First-principles data

crystal	space group	theory	result
tetragonal CdAs₂	I4₁22, tetragonal	r²SCAN-L	cell volume per atom 25.7 Å^3/atom
monoclinic PoSe₂	C2/m, monoclinic	r²SCAN+D3(BJ)	average Po-site bond length (2 nearest neighbors) 2.907 angstrom
ZrTiSe3Te	P3m1	HSE12	calculated band gap Eg 0.00 eV
Rb2CdCl2Br2	I4/mmm	DFT (PBEsol)	CBM effective mass 0.44 m0
L21 TiPd₂Sn	-	DFT (r2SCAN)	formation enthalpy -0.62 eV/atom
orthorhombic Ge₂Si₅C	Amm2, orthorhombic	PET-MAD-S 1.6 (machine-learned potential)	cell volume per atom 18.1 Å^3/atom
trigonal Ir₂Zn₃	P-3m1, trigonal	DFT (r2SCAN)	lowest zone-centre optic mode frequency (negative when imaginary) 89.52 cm⁻¹
SiSb2Se4	R-3m	rev-vdW-DF2	formation enthalpy -0.18 eV/atom